{"compound": "Sc2Ir2O7", "space_group": "Fd-3m", "method": "r²SCAN", "elastic shear modulus [GPa]": 99, "modulus of elasticity [GPa]": 259}
{"compound": "TiPdPt₂", "space_group": "P4/mmm, no. 123", "method": "r²SCAN", "elastic shear modulus [GPa]": 115, "modulus of elasticity [GPa]": 296}
{"compound": "HfZrPd₂Au₄", "space_group": "P2/c, no. 13", "method": "r²SCAN", "elastic shear modulus [GPa]": 50, "modulus of elasticity [GPa]": 137}
{"compound": "K₄CuCl₅", "space_group": "P2/c, no. 13", "method": "r²SCAN", "elastic shear modulus [GPa]": 7, "modulus of elasticity [GPa]": 18}
{"compound": "LiAc₂I₃", "space_group": "I4/mmm, no. 139", "method": "r²SCAN", "elastic shear modulus [GPa]": 11, "modulus of elasticity [GPa]": 28}
{"compound": "Y4GaS3", "space_group": "I4/mmm", "method": "r2SCAN+rVV10", "elastic shear modulus [GPa]": 57, "modulus of elasticity [GPa]": 140}
{"compound": "Cu₂B₂O₅", "space_group": "P1̄, no. 2", "method": "r2SCAN+U+rVV10", "elastic shear modulus [GPa]": 37, "modulus of elasticity [GPa]": 99}
{"compound": "tellurite (TeO₂)", "method": "r2SCAN+rVV10", "elastic shear modulus [GPa]": 19, "modulus of elasticity [GPa]": 50, "observed": "TeO2 (amorphous): shear modulus 20.6 GPa (298 K, ultrasonic), Young's modulus 50.7 GPa (298 K, ultrasonic)"}
{"compound": "Co₄Si₃P", "space_group": "R3, no. 146", "method": "r²SCAN", "elastic shear modulus [GPa]": 107, "modulus of elasticity [GPa]": 278}
{"compound": "RbSr2GdSn12O16", "space_group": "P1", "method": "r²SCAN", "elastic shear modulus [GPa]": 20, "modulus of elasticity [GPa]": 51}
{"compound": "CsCuAu4", "space_group": "Cmmm", "method": "r²SCAN", "elastic shear modulus [GPa]": 24, "modulus of elasticity [GPa]": 64}
{"compound": "Ca3MgTe4", "space_group": "I4/mmm", "method": "r²SCAN", "elastic shear modulus [GPa]": 27, "modulus of elasticity [GPa]": 66}
{"compound": "Pa₂CuAu₃", "space_group": "Fmmm, no. 69", "method": "r²SCAN", "elastic shear modulus [GPa]": 60}
{"compound": "Ca2Be2As2S", "space_group": "R-3m", "method": "r2SCAN+rVV10", "elastic shear modulus [GPa]": 52, "modulus of elasticity [GPa]": 125}
{"compound": "Li2Cu2SiTe3Se", "space_group": "Pnma", "method": "r²SCAN", "elastic shear modulus [GPa]": 21, "modulus of elasticity [GPa]": 54}
{"compound": "MgPd5Te", "space_group": "P4/mmm", "method": "GGA-PBEsol", "elastic shear modulus [GPa]": 55, "modulus of elasticity [GPa]": 146}